Simulation summary

4H-silicon carbide, defect pair of interstitial fluorine and fluorine replacing carbon, 4H, defect at C(k), charge state +1 with S = 1/2, symmetry close to C1; PBEsol on HSE06 geometries (remark: probably depends on the cell's size); summed spin population Σρ(C): 0.24 electrons; summed spin population Σρ(F): 0.06 electrons; summed spin population Σρ(Si): 0.70 electrons